{"formula": "α-cristobalite SiO2(101) with 4.9 single silanols per nm²", "case": "band of the Si-O stretch of OH bonded to Si (the lower in wavenumber of 2 such; one mode per cell) at the reacting site after the step O-SiMe3* + ZnEt2 → O-ZnEt* + SiMe3Et (earlier: SiMe3(NMe2) binds at O-H and loses NMe2 as HNMe2), 1.6 nm² cell", "xc": "DFT-PBEsol", "remark": "the product may have lower forms", "average length of the stretching bonds [Å]": 1.648}